First-principles data

Pt(110)/AgIn5Se8(001) | r2SCAN+rVV10 | shortest distance across 2.43 Å | interface dipole -0.275 eV
HfSc on amorphous ZrO2 | r2SCAN (remark: a learned potential made the glass; this method failed a lab check: effective work function on HfO₂) | effective work function 3.61 eV
YZn(110)/ThSiO4(110) | r2SCAN+rVV10 | shortest distance across 2.17 Å | interface dipole 0.688 eV
RbTmS2(0001)/rhombohedral Al2O3(0001) | r2SCAN+rVV10 | work of separation 0.487 J/m² | shortest distance across 2.53 Å | interface dipole -2.67 eV